Computed values

hydroxylated α-Al2O3(0001), with 15.3 bridging OH per nm², band of the O-H stretch of weakly hydrogen-bonded OH bonded to two Al (2 modes per cell) at the reacting site after the step O-H* + O-MoF5* → (O)2MoF4* + HF (earlier: MoF6 binds at O-H and loses F as HF), 1.4 nm² cell by r2SCAN+rVV10 (remark: such values missed their lab check in r2SCAN+rVV10; the product may have lower forms; rough for a hydrogen-bonded group) → anharmonic wavenumber estimated from a Morse potential 3607 cm^-1
hydroxylated m-HfO<sub>2</sub>(-111) (2.3 terminal OH and 2.3 μ-OH per nm²), band of the O-H stretch of hydrogen-bonded OH bonded to two Hf (one mode per cell) at the reacting site before the step O-H* + ZnEt2 → O-ZnEt* + C2H6, in-plane cell area of 1.3 nm² by r2SCAN+rVV10 (remark: such values missed their lab check in r2SCAN+rVV10; rough for a hydrogen-bonded group) → anharmonic wavenumber estimated from a Morse potential 2813 cm^-1
(0001) face of beta-Si<sub>3</sub>N<sub>4</sub> carrying 6.0 NH<sub>2</sub> sites and 6.0 NH sites per nm², band of the N-H stretch of weakly hydrogen-bonded NH bonded to two Si (2 modes per cell) at the reacting site before the step N-H* + SiH2I2 → N-SiH2I* + HI, in-plane cell area of 1.5 nm² by r2SCAN+rVV10 (remark: such values missed their lab check in r2SCAN+rVV10; rough for a hydrogen-bonded group) → anharmonic wavenumber estimated from a Morse potential 3222 cm^-1
OH/H<sub>2</sub>O-terminated GaN(0001) (3:1 ratio, all surface Ga atoms capped), band of the O-H stretch of hydrogen-bonded OH bonded to Ga (one mode per cell), in-plane cell area of 1.0 nm² by r2SCAN+rVV10 (remark: the slab has an unscreened polarization field; rough for a hydrogen-bonded group) → anharmonic wavenumber estimated from a Morse potential 3439 cm^-1
α-cristobalite SiO<sub>2</sub>(101) with a single-silanol density of 4.9 nm⁻², band of the O-H stretch of hydrogen-bonded OH bonded to Si (the 2nd highest in wavenumber of 3 such; one mode per cell) at the reacting site after the step O-H* + Si(nPr)(OMe)3 → O-Si(nPr)(OMe)2* + MeOH, in-plane cell area of 1.6 nm² by r2SCAN+rVV10 (remark: such values missed their lab check in r2SCAN+rVV10; the product may have lower forms; rough for a hydrogen-bonded group) → anharmonic wavenumber estimated from a Morse potential 3314 cm^-1